First-principles data

optB88-vdW//r²SCAN+rVV10 run on clean Cu(111), reaction [C4H9S]* + MoO2Cl2 → Cl* + [C4H9S]MoO2Cl at a full inhibitor layer of butanethiol (bound by BuSH → C4H9S* + ½ H2; 6.1 per nm²), less one molecule per cell,, cell footprint 1.48 nm² (remark: not checked against measurements) finished: reaction energy (from the separated reactants to the adsorbed products) = -0.82 eV, reaction energy (from the separated reactants to the separated products) = 0.56 eV
transition-state theory on ωB97M-V//r²SCAN+rVV10 with a CCSD(T) cluster correction run on H-terminated Si(001)-(2×1), reaction SiH3(g) + H* → SiH4(g) (abstraction by a radical) at a surface Si atom, cell cross-section 2.36 nm² parallel to the surface (remark: r2SCAN+rVV10 missed its lab check on barriers; a barrierless path may exist) finished: log10 of the rate of crossing the barrier in s⁻¹ (from the gas at 1 Torr, per free site, 400 °C) = 3.4, log10 of the rate of crossing the barrier in s⁻¹ (from the gas at 1 Torr, per free site, 600 °C) = 3.5, log10 of the rate of crossing the barrier in s⁻¹ (from the gas at 1 Torr, per free site, 800 °C) = 3.6, log10 of the rate of crossing the barrier in s⁻¹ (from the gas at 1 Torr, per free site, 1000 °C) = 3.7, log10 of the rate constant of crossing the barrier in s⁻¹ (from the adsorbed state, 400 °C) = 10.9
r²SCAN ΔSCF on r²SCAN+rVV10 geometries run on SiO₂ (amorphous, dried, strained and exposed Si, free OH: 1.4/nm²), O atom (in C4H8O; bonded to C, and to Si of the surface) of reacted butanal (inserted into a surface Si-O bond), at a coverage of 0.69/nm² (remark: not checked against measurements; one small patch, and a learned potential made the glass; the surface is metastable, as it has a lower form; other products may be lower) finished: core-level O 1s binding-energy shift (relative to O bonded to C in gaseous butanal) = -0.15 eV, initial-state part of the O 1s shift (relative to O bonded to C in gaseous butanal) = 1.03 eV, final-state (screening) part of the O 1s shift (relative to O bonded to C in gaseous butanal) = -1.18 eV
PBEsol (partly with r²SCAN force constants) + T-matrix and Boltzmann transport run on zinc-blende Ge₀.₅Si₀.₅, iron-on-germanium substitution, ordered structure, neutral charge state, defect concentration 1×10²⁰ cm⁻³ (remark: the same calculation in r2SCAN missed its lab check; from a small supercell, whose images affect the defect strongly; the real, disordered material conducts heat much less well) finished: mean phonon-defect scattering rate (0.5 THz) = 0.021 ns⁻¹, mean phonon-defect scattering rate (1 THz) = 0.35 ns⁻¹, mean phonon-defect scattering rate (1.5 THz) = 1.8 ns⁻¹, mean phonon-defect scattering rate (2 THz) = 7.6 ns⁻¹, mean phonon-defect scattering rate (3 THz) = 44 ns⁻¹, mean phonon-defect scattering rate (4 THz) = 49 ns⁻¹
hybrid DFT (HSE06) run on monoclinic hafnium oxide [P2₁/c, monoclinic], fluorine-on-oxygen substitution neighboring a carbon-on-oxygen substitution, charge 0, spin 1/2, on the O site with 4 Hf at a mean 2.20 Å and the O site with 3 Hf at a mean 2.08 Å, about C1 symmetry, nucleus: O with 4 Hf at 2.15 to 2.29 Å, 2.57 Å from the atom with the most spin (remark: this charge is never the stable one) finished: principal ¹⁷O hyperfine value (smallest in size) = -17.2 MHz, principal ¹⁷O hyperfine value (middle in size) = -17.6 MHz, principal ¹⁷O hyperfine value (largest in size) = -47.7 MHz, core-polarization part of the isotropic ¹⁷O hyperfine coupling = 7.92 MHz
r²SCAN+rVV10 run on Cu2O(100) with 5.6 bridging OH per nm² (a model of copper's native oxide), (2,4-dimethylpentadienyl)(ethylcyclopentadienyl)ruthenium adsorbed, 1.43 nm² cell (remark: crowded by its periodic images) finished: change in the cell's dipole moment on adsorption (positive if its positive end points outward) = 0.47 e Å, zero-point correction to the adsorption energy = 0.01 eV, harmonic entropy of adsorption (250 °C, 1 bar) = -190 J/(mol K)
rev-vdW-DF2 run on adsorbed Cl atom on TiN(100) with mixed N–Ti termination finished: shortest bond from adsorbate Cl to surface Ti = 2.36 Å
ωB97M-V without VV10//ωB97X-D3(BJ) run on gaseous Al(C5Me5), name: (pentamethylcyclopentadienyl)aluminium (remark: not checked against measurements) finished: mean static electronic polarizability = 23.0 Å³
r²SCAN-D4//PBE0-D3(BJ) run on gas-phase reaction Li(iPr-fmd) → Li + iPr-fmd, iPr-fmd: N,N'-diisopropylformamidinato (remark: not checked against measurements) finished: bond dissociation enthalpy at 298 K = 360.5 kJ/mol
HSE06+rVV10 on r²SCAN+rVV10 geometries run on one Cu atom on unsupported 1H-MoS₂ monolayer at 6% biaxial tensile strain with a closest pair of S vacancies split between the two faces (remark: the same calculation in r2SCAN+rVV10 missed its lab check) finished: binding energy (at its deepest site, against the free atom, positive if bound) = 3.93 eV, energy relative to the free atom (at the transition state for passing through) = -3.97 eV, energy relative to an adatom on the pristine sheet (at its deepest site) = -1.56 eV, energy relative to an adatom on the pristine sheet (at the transition state for passing through) = -1.60 eV
RPBE//rev-vdW-DF2 run on elementary step W(CH₃)* → W* + CH₃* on the Si-terminated (112) surface of the tetragonal polymorph of WSi₂ (remark: this method puts whole depositions too far uphill) finished: reaction energy (each species adsorbed separately) = 0.09 eV
r²SCAN+rVV10 run on amorphous TiO₂ with 4.1×10¹⁴ OH/cm², reaction HfCp(NMe2)3 → Hf(C5H5)(NMe2)2* + NMe2* (HfCp(NMe2)3 = (cyclopentadienyl)tris(dimethylamido)hafnium), cell footprint 1.46 nm² (remark: one patch of a glass that a learned potential made) finished: Hf-O distance at the transition state (a bond that the reaction forms) = 2.12 Å, N-Ti distance at the transition state (a bond that the reaction forms) = 1.99 Å, Hf-N distance at the transition state (a bond that the reaction breaks) = 2.94 Å, lower bound on the transition state's imaginary frequency = 41 cm-1
collision theory for hard spheres 5 Å across run on gas-phase reaction Al(CH3CH(CH3)O)(CH3)2 + Si(O)(OSiH3)3 → Al(CH3CH(CH3)O)(CH2)(CH3) + Si(OH)(OSiH3)3, second reactant: a molecular model of a non-bridging oxygen, which is an Si-O radical; surface modeled: silica (remark: not checked against measurements; no saddle was found, and the real rate may be far lower; the pair has a much lower bound form, so the molecule may stay on the site instead; the pair may be trapped as a complex) finished: log10 of an upper bound on the rate constant in cm³ molecule⁻¹ s⁻¹ (100 °C, high-pressure limit) = -9.6, log10 of an upper bound on the rate constant in cm³ molecule⁻¹ s⁻¹ (200 °C, high-pressure limit) = -9.5, log10 of an upper bound on the rate constant in cm³ molecule⁻¹ s⁻¹ (300 °C, high-pressure limit) = -9.5, log10 of an upper bound on the rate constant in cm³ molecule⁻¹ s⁻¹ (400 °C, high-pressure limit) = -9.5
rev-vdW-DF2 run on Ru(tmm) adsorbed on Ru(0001), tmm: trimethylenemethane (remark: this method missed its lab check) finished: formation energy (against Ru(s), CH4(g) and H2(g)) = 3.75 eV
LAK + Boltzmann transport with a constant mean free path run on YAl [Pm-3m], r2SCAN structure (remark: the same calculation in r2SCAN missed its lab check) finished: ordinary weak-field Hall coefficient at 295 K (negative if electron-like) = -2.89 ×10⁻¹⁰ m³/C
CCSD(T)//ωB97X-D3(BJ) run on electron-impact dissociative attachment of TiClBr gas forming TiBr and Cl⁻ (remark: not checked against measurements) finished: thermochemical threshold energy at 0 K = 1.63 eV